First-principles data

[r2SCAN+rVV10 shifted to the HSE06 gap] MnMgTe2 (space group No. 115): ordinary refractive index at 589 nm = 2.56, refractive index along the c axis at 589 nm = 2.51
[r2SCAN+rVV10] HgPF6Cl (space group No. 5): me* along c = 0.20 m0, electron effective mass me* along the b direction = 1.2 m0, effective electron mass along a* = 1.7 m0